Computed values

crystal; symmetry; case; functional; result
Cu2CrSe4; I-42m; -; r2SCANh; theoretical VBM–CBM gap 0.8 eV
Ru2Ir9Co; P4/mmm; at 4.5 GPa; PBEsol+SOC; net magnetic moment μ 0.1 Bohr magnetons per atom